DFT results

Formula, Symmetry, Method, Remark, Mixing enthalpy with respect to P21/m LaPbO2Cl and P21/m LaPbS2Cl [meV per atom]
LaPbSOCl, Pm, LDA, doubtful: it includes the strain energy of another functional's geometry, 40.19
La2Pb2SO3Cl2, Pm, HSE06, doubtful: the cell and its end members may not have kept one structure, 95.72